[SCAN] GaAl2N3 [P3m1], neutral Ga-on-Al antisite (site 3 of 4), 48-atom cell, from the pure elements (remark: doubtful: it includes the strain energy of another functional's geometry): formation energy E_f = 2.09 eV